Calculated properties

We ran PW6B95-D3(BJ)//ωB97X-D3(BJ) on the gas-phase abstraction Zn(CH3)2 + H → Zn(CH2)(CH3) + H2 (remark: the same calculation in ωB97M-V missed its lab check on activation energies) and found that its Δ‡H at 298 K (doublet PES, referenced to separated reactants) is 25.2 kJ mol⁻¹.

We ran DD-PBE0 on HSE06 geometries on a V_P-V_Ga pair in zinc-blende GaP (charge -3, spin 1/2, about Cs symmetry, nucleus: Ga with 4 P at 2.35 to 2.37 Å, 3.98 Å from the atom with the most spin) and found that its Voronoi spin population of the atom is 0.025 electrons.